Simulation summary

Q: What does rev-vdW-DF2 give for the band of the bend of CH bonded to two C and Co (the 2nd highest in wavenumber of 6 such; one mode per cell) at the reacting site after the step CoCp(CO)2 → Co(C5H5)(CO)* + CO* on clean Ru(0001) surface (1.0 nm² cell) (remark: not checked against measurements; the product may have lower forms)?
A: The infrared intensity (per cell, field normal to the surface) is 0.0 km/mol.

Task: estimate the PBEsol result for the band of the Hf-O stretch of OH bonded to Hf (mixed with the Ti-O stretch of O bonded to C, Hf and Ti; Hf-O stretch of O bonded to Hf and Ti; 2 modes per cell) at the reacting site after the step Hf-O-H* + Ti(OMe)4 → Hf-O-Ti(OMe)3* + MeOH (earlier: HfCl4 binds at O-H and loses Cl as HCl, then H2O replaces the grafted group's Cl with OH, releasing HCl (three times)) on α-cristobalite SiO₂(101) with a single-silanol density of 4.9 nm⁻² (1.6 nm² cell) (remark: not checked against measurements; the product may have lower forms; less sure, as it couples to atoms that were held; rough, from few k-points).
Answer: infrared intensity (per cell, summed over both in-plane directions) 230 km/mol

Task: estimate the PBEsol result for the band of the symmetric Mo-O stretch of O bonded to Al and Mo (one mode per cell) at the reacting site after the step MoO2Cl2 → MoO2Cl* + Cl* on clean Al(111) surface (1.1 nm² cell) (remark: not checked against measurements; the product may have lower forms).
Answer: infrared intensity (per cell, field normal to the surface) 8.0 km/mol

Q: What does PBEsol give for the band of the wag of CH2 bonded to C and N (mixed with the umbrella of CH3 bonded to C; one mode per cell) at the reacting site after the step N-Hf(NH2)(NEtMe)2* + NH3 → N-Hf(NH2)2(NEtMe)* + HNEtMe (earlier: Hf(NEtMe)4 binds at N-H and loses NEtMe as HNEtMe, then NH3 replaces the grafted group's NEtMe with NH2, releasing HNEtMe) on β-phase Si₃N₄ (0001) surface with areal densities of 6.0 NH₂/nm² and 6.0 NH/nm² (1.5 nm² cell) (remark: not checked against measurements; the product may have lower forms; rough, from few k-points)?
A: The infrared intensity (per cell, summed over both in-plane directions) is 50 km/mol.

Task: estimate the r2SCAN+rVV10 result for the band of the symmetric Si-C stretch of CH3 bonded to Si (one mode per cell) at the reacting site before the step O-SiMe3* + TiCl4 → O-TiCl3* + SiMe3Cl (earlier: SiMe3(NMe2) binds at O-H and loses NMe2 as HNMe2) on hydroxyl-terminated α-Al₂O₃(0001) (15.3 μ-OH/nm²) (1.4 nm² cell) (remark: not checked against measurements).
Answer: infrared intensity (per cell, field normal to the surface) 11 km/mol

Q: What does PBEsol give for the band of the umbrella of CH3 bonded to N (mixed with the antisymmetric deformation of CH3 bonded to N; 6 modes per cell) at the reacting site after the step Si-H* + Hf(NMe2)4 → Si-Hf(NMe2)3* + HNMe2 on (0001)-oriented SiC (4H polytype) with one hydrogen atom bonded to each uppermost silicon atom (1.0 nm² cell) (remark: not checked against measurements; the product may have lower forms)?
A: The infrared intensity (per cell, field normal to the surface) is 5.4 km/mol.

Q: What does rev-vdW-DF2 give for the band of the bend of OH bonded to Si (one mode per cell) at the reacting site after the step O-SiH2(NEt2)* + H2O → O-SiH2(OH)* + HNEt2 (earlier: SiH2(NEt2)2 binds at O-H and loses NEt2 as HNEt2) on a-InGaZnO₄ with 6.9 surface OH sites per nm² (1.2 nm² cell) (remark: not checked against measurements; one small patch, and a learned potential made the glass; the product may have lower forms)?
A: The infrared intensity (per cell, field normal to the surface) is 3.6 km/mol.

Q: What does r2SCAN+rVV10 give for the band of the twist of BH2 bonded to Ge and Si (mixed with the Ge-B stretch of BH2 bonded to Ge and Si; one mode per cell) at the reacting site after the step BH3(g) + H* → BH2* + H2(g) (at a surface Ge atom next to Si) on hydrogen-covered 2×1 silicon (001) surface (2.4 nm² cell) (remark: not checked against measurements; the product may have lower forms)?
A: The infrared intensity (per cell, field normal to the surface) is 0.0 km/mol.

Q: What does r2SCAN+rVV10 give for the band of the Hf-O stretch of O bonded to two Hf (mixed with the antisymmetric Hf-O stretch of O bonded to three Hf; skeletal bend at Hf bonded to Cl and four O; one mode per cell) at the reacting site after the step O-H* + (O)2HfCl2* → (O)3HfCl* + HCl (earlier: HfCl4 binds at O-H and loses Cl as HCl, then the grafted group loses Cl as HCl to another O-H; one surface proton had also moved) on hydroxylated m-HfO₂(001) with 7.6 bridging OH/nm² (1.1 nm² cell) (remark: not checked against measurements; the product may have lower forms; less sure, as it couples to atoms that were held)?
A: The infrared intensity (per cell, field normal to the surface) is 6.3 km/mol.

Task: estimate the PBEsol result for the band of the rock of CH3 bonded to two Rh (the higher in wavenumber of 2 such; one mode per cell) at the reacting site after the step AlMe3 → AlMe2* + Me* on clean Rh(111) surface (1.0 nm² cell) (remark: not checked against measurements; the product may have lower forms).
Answer: infrared intensity (per cell, field normal to the surface) 0.0 km/mol

Q: What does PBEsol give for the band of the O-H stretch of OH bonded to three Zn (3 modes per cell) at the reacting site before the step O-H* + HfCl4 → O-HfCl3* + HCl on hydroxylated wz-ZnO(0001) with 5.6 OH per nm² in bridging positions (1.1 nm² cell) (remark: not checked against measurements; the slab has an unscreened polarization field)?
A: The infrared intensity (per cell, field normal to the surface) is 4.9 km/mol.